First-principles data

Q: What does PW6B95-D3(BJ)//ωB97X-D3(BJ) give for the product complex of the gas-phase abstraction Cu(Me-amd) + O → Cu(CH3NC(CH2)NCH3) + OH (triplet; Me-amd: N,N'-dimethylacetamidinate) (remark: not checked against measurements)?
A: The relative enthalpy ΔH at 298 K (isolated reactants taken as zero) is -312.7 kJ mol⁻¹.

Task: estimate the ωB97M-V//ωB97X-D3(BJ) result for the gas-phase dissociative electron attachment e⁻ + Zr(SiH3)(NMe2)3 → Zr(NMe2)3 + SiH3⁻ (remark: not checked against measurements).
Answer: minimum energy thermochemically required for the reaction at 0 K 1.48 eV

Q: What does harmonic transition-state theory on optB88-vdW//rev-vdW-DF2 give for SiH$_{3}$Cl* dissociation into SiH$_{2}$Cl* and H* on Si-terminated CoSi$_{2}$(111) with 9.9 preadsorbed Cl atoms per nm² (slab cell with a surface area of 1.12 nm²) (remark: the same calculation in rev-vdW-DF2 missed its lab check on clean surfaces' barriers; the surface itself rearranges; the layer has a lower arrangement that the search missed; the layer rearranges into a higher form than its reference, and a lower one may exist; may include a further rebuilding of the surface; DFT didn't follow the whole path)?
A: The decadic logarithm of the forward rate coefficient in s⁻¹ at 200 °C is -3.4, the decadic logarithm of the forward rate coefficient in s⁻¹ at 300 °C is -0.9 and the decadic logarithm of the forward rate coefficient in s⁻¹ at 400 °C is 1.0.

Task: estimate the DD-RSH-CAM result for Ag replacing Al in yttrium aluminum garnet (YAG) (site 16a, first coordination shell 6 × O, average site–O distance 1.92 Å).
Answer: emission FWHM at 300 K for hole capture in charge state -2 0.77 eV